| Crystal | Case | Functional | Remark | Ga 1s XPS binding energy shift (initial-state approximation) referenced to the mean of all Ga sites in the defect-free film [eV] | Ga 1s BE shift (initial state only, same atom, defective minus pristine) [eV] |
|---|---|---|---|---|---|
| amorphous In-Ga-Zn oxide (In:Ga:Zn = 1:1:4) | Ga atom (bonded to 4 O; 3.34 Å from the defect) at interstitial H (charge -1; as H on metal; nearest metals Ga at 1.6 Å, Zn at 2.6 Å, Zn at 2.9 Å, Zn at 3.0 Å and Zn at 3.0 Å) | r2SCAN | not checked against measurements; a learned potential made the glass; usually not the lowest form at this charge; without the cell's charged background, about 0.2 eV higher per unit of positive charge; with the core hole its sign may differ | -0.01 | 0.04 |
| amorphous InGaZnO4 | Ga atom (bonded to 5 O; 3.86 Å from the defect) at an O vacancy (charge +2; the missing O was bonded to 1 In and 3 Zn; nearest metals Zn at 2.0 Å, In at 2.2 Å, Zn at 2.4 Å, Zn at 2.7 Å and Zn at 3.3 Å) | r2SCAN | not checked against measurements; a learned potential made the glass; includes a lasting rearrangement of the glass; without the cell's charged background, about 0.2 eV higher per unit of positive charge; with the core hole its sign may differ | 0.10 | 0.25 |
| amorphous In-Ga-O with In:Ga = 3:1 | Ga atom (neighbours O at 1.80, 1.83, 1.86 and 2.10 Å; nearest metal In at 2.92 Å; 3.09 Å from the defect) at an O vacancy (charge +2; the missing O was bonded to 2 In and 1 Ga; nearest metals In at 2.5 Å, In at 2.6 Å, Ga at 2.9 Å, Ga at 3.1 Å and In at 3.5 Å) | r2SCAN | not checked against measurements; a learned potential made the glass; without the cell's charged background, about 0.2 eV higher per unit of positive charge; with the core hole its sign may differ | 0.35 | 0.29 |
| amorphous indium gallium zinc oxide with an atomic ratio of In:Ga:Zn = 3:1:1 | Ga atom (bonded to 5 O; to 4 O without the defect; 3.63 Å from the defect) at an O vacancy holding one H (charge -1; as H on metal; the missing O was bonded to 2 In and 1 Ga; nearest metals Ga at 1.9 Å, In at 2.2 Å, In at 2.5 Å, In at 3.5 Å and In at 3.7 Å) | r2SCAN | not checked against measurements; a learned potential made the glass; it may ionize in a larger cell; metals trap two of the electrons, and in HSE06 such forms are almost never as stable as charge +1; without the cell's charged background, about 0.2 eV higher per unit of positive charge; with the core hole its sign may differ | -0.19 | -0.15 |
| amorphous In-Ga-Zn oxide (In:Ga:Zn = 5:1:3) | Ga atom (bonded to 4 O; 3.66 Å from the defect) at interstitial H (charge +1; as a hydroxyl; nearest metals Zn at 2.3 Å, In at 2.6 Å, In at 2.7 Å, In at 2.7 Å and Zn at 3.0 Å) | r2SCAN | not checked against measurements; a learned potential made the glass; without the cell's charged background, about 0.2 eV higher per unit of positive charge; with the core hole its sign may differ | 0.48 | 0.11 |
| amorphous In-Ga-Zn oxide (In:Ga:Zn = 2:1:1) | Ga atom (bonded to 5 O; to 4 O without the defect; 3.38 Å from the defect) at an O vacancy holding one H (charge -1; as H on metal; the missing O was bonded to 2 In and 2 Zn; nearest metals Zn at 1.5 Å, Zn at 2.1 Å, In at 2.5 Å, In at 2.5 Å and In at 2.9 Å) | r2SCAN | not checked against measurements; a learned potential made the glass; it may ionize in a larger cell; metals trap two of the electrons, and in HSE06 such forms are almost never as stable as charge +1; includes a lasting rearrangement of the glass; without the cell's charged background, about 0.2 eV higher per unit of positive charge; with the core hole its sign may differ | -0.10 | 0.20 |
| amorphous Ga-Zn-O with Ga:Zn = 1:2 | Ga atom (bonded to 4 O; to 5 O without the defect; 3.78 Å from the defect) at an O vacancy holding two H (charge 0; as two H on metals; the missing O was bonded to 2 Ga and 1 Zn; nearest metals Ga at 1.8 Å, Zn at 2.0 Å, Zn at 2.5 Å, Zn at 2.6 Å and Zn at 3.5 Å) | r2SCAN | not checked against measurements; a learned potential made the glass; includes a lasting rearrangement of the glass; with the core hole its sign may differ | -0.22 | -0.36 |
| amorphous indium gallium zinc oxide with an atomic ratio of In:Ga:Zn = 1:3:2 | Ga atom (bonded to 6 O; to 4 O without the defect; 3.89 Å from the defect) at an O vacancy (charge +2; the missing O was bonded to 1 In, 1 Ga and 1 Zn; nearest metals In at 2.2 Å, Ga at 2.5 Å, Zn at 2.7 Å, Zn at 3.0 Å and Ga at 3.8 Å) | r2SCAN | not checked against measurements; a learned potential made the glass; includes a lasting rearrangement of the glass; without the cell's charged background, about 0.2 eV higher per unit of positive charge; with the core hole its sign may differ | -0.25 | -0.08 |
| amorphous indium gallium zinc oxide with an atomic ratio of In:Ga:Zn = 2:2:1 | Ga atom (bonded to 4 O; 2.49 Å from the defect) at interstitial H (charge -1; as a hydroxyl; nearest metals Zn at 2.5 Å, Ga at 2.5 Å, In at 2.7 Å, Ga at 2.8 Å and Ga at 2.8 Å) | r2SCAN | not checked against measurements; a learned potential made the glass; metals trap two of the electrons, and in HSE06 such forms are almost never as stable as charge +1; without the cell's charged background, about 0.2 eV higher per unit of positive charge; with the core hole its sign may differ | 0.16 | 0.21 |
| amorphous Ga-Zn oxide (Ga:Zn = 5:1) | Ga atom (bonded to 4 O; 3.50 Å from the defect) at interstitial H (charge -1; as a hydroxyl; nearest metals Ga at 2.3 Å, Ga at 2.4 Å, Ga at 2.4 Å, Ga at 2.9 Å and Ga at 3.0 Å) | r2SCAN | not checked against measurements; a learned potential made the glass; metals trap two of the electrons, and in HSE06 such forms are almost never as stable as charge +1; without the cell's charged background, about 0.2 eV higher per unit of positive charge; with the core hole its sign may differ | -0.08 | -0.02 |
| amorphous Ga2O3 | Ga atom (bonded to 4 O; 3.53 Å from the defect) at an O vacancy (charge +2; the missing O was bonded to 3 Ga; nearest metals Ga at 1.7 Å, Ga at 2.0 Å, Ga at 2.0 Å, Ga at 3.0 Å and Ga at 3.5 Å) | r2SCAN | not checked against measurements; a learned potential made the glass; includes a lasting rearrangement of the glass; without the cell's charged background, about 0.2 eV higher per unit of positive charge; with the core hole its sign may differ | 0.71 | 0.05 |
| amorphous In-Ga-O with In:Ga = 1:2 | Ga atom (bonded to 5 O; 3.61 Å from the defect) at an O vacancy holding two H (charge 0; as two H on metals; the missing O was bonded to 1 In and 2 Ga; nearest metals Ga at 1.9 Å, In at 2.4 Å, In at 3.1 Å, Ga at 3.3 Å and Ga at 3.4 Å) | r2SCAN | not checked against measurements; a learned potential made the glass; includes a lasting rearrangement of the glass; with the core hole its sign may differ | -0.45 | -0.23 |
| amorphous indium gallium zinc oxide with an atomic ratio of In:Ga:Zn = 2:1:2 | Ga atom (bonded to 5 O and 1 H; to 5 O without the defect; 1.78 Å from the defect) at interstitial H (charge -1; as H on metal; nearest metals Zn at 1.6 Å, Ga at 1.8 Å, In at 3.0 Å, Zn at 3.5 Å and In at 3.5 Å) | r2SCAN | not checked against measurements; a learned potential made the glass; usually not the lowest form at this charge; includes a lasting rearrangement of the glass; without the cell's charged background, about 0.2 eV higher per unit of positive charge; with the core hole its sign may differ | 0.21 | 0.35 |
| amorphous In-Ga-Zn oxide (In:Ga:Zn = 1:1:2) | Ga atom (bonded to 4 O; 3.83 Å from the defect) at interstitial H (charge +1; as a hydroxyl; nearest metals Zn at 2.3 Å, Zn at 2.6 Å, Zn at 2.6 Å, In at 2.7 Å and In at 2.8 Å) | r2SCAN | not checked against measurements; a learned potential made the glass; without the cell's charged background, about 0.2 eV higher per unit of positive charge; with the core hole its sign may differ | -0.31 | -0.18 |
| amorphous In-Ga-Zn oxide (In:Ga:Zn = 2:3:1) | Ga atom (bonded to 4 O; 3.07 Å from the defect) at interstitial H (charge +1; as a hydroxyl; nearest metals Ga at 2.4 Å, In at 2.6 Å, In at 2.9 Å, Zn at 3.0 Å and Ga at 3.1 Å) | r2SCAN | not checked against measurements; a learned potential made the glass; includes a lasting rearrangement of the glass; without the cell's charged background, about 0.2 eV higher per unit of positive charge; with the core hole its sign may differ | -0.07 | 0.07 |
| amorphous Ga-Zn-O with Ga:Zn = 1:1 | Ga atom (bonded to 4 O and 1 H; to 4 O without the defect; 2.03 Å from the defect) at an O vacancy holding one H (charge +1; as H on metal; the missing O was bonded to 2 Ga and 1 Zn; nearest metals Zn at 1.9 Å, Ga at 2.1 Å, Ga at 2.2 Å, Ga at 3.2 Å and Zn at 3.2 Å) | r2SCAN | not checked against measurements; a learned potential made the glass; without the cell's charged background, about 0.2 eV higher per unit of positive charge; with the core hole its sign may differ | 0.38 | 0.45 |
| amorphous In-Ga-Zn oxide (In:Ga:Zn = 4:2:3) | Ga atom (bonded to 4 O; 3.65 Å from the defect) at an O vacancy (charge 0; the missing O was bonded to 3 In; nearest metals In at 1.5 Å, In at 2.1 Å, In at 2.5 Å, Zn at 2.8 Å and Zn at 3.3 Å) | r2SCAN | not checked against measurements; a learned potential made the glass; with the core hole its sign may differ | 0.18 | 0.07 |
| amorphous indium gallium zinc oxide with an atomic ratio of In:Ga:Zn = 1:4:1 | Ga atom (bonded to 4 O; 3.65 Å from the defect) at an O vacancy holding one H (charge +1; as H on metal; the missing O was bonded to 1 In and 2 Ga; nearest metals Ga at 1.7 Å, Ga at 1.9 Å, In at 2.2 Å, Ga at 3.4 Å and In at 3.4 Å) | r2SCAN | not checked against measurements; a learned potential made the glass; without the cell's charged background, about 0.2 eV higher per unit of positive charge; with the core hole its sign may differ | 0.46 | 0.31 |
| amorphous In-Ga-Zn oxide (In:Ga:Zn = 1:2:1) | Ga atom (bonded to 5 O; 3.90 Å from the defect) at an O vacancy (charge +2; the missing O was bonded to 3 Ga; nearest metals Ga at 2.0 Å, Ga at 2.1 Å, Ga at 2.2 Å, Zn at 2.7 Å and Zn at 3.1 Å) | r2SCAN | not checked against measurements; a learned potential made the glass; without the cell's charged background, about 0.2 eV higher per unit of positive charge; with the core hole its sign may differ | -0.29 | -0.19 |